First-principles data

[hybrid DFT (HSE06)] α-germanium selenide, As_Ge center: distance from the As atom to its nearest neighbour, Se (charge +1) = 2.40 Å, displacement of the As atom from the lattice site (charge +1) = 0.28 Å, distance from the As atom to its nearest neighbour, Se (charge -1) = 2.43 Å, displacement of the As atom from the lattice site (charge -1) = 0.85 Å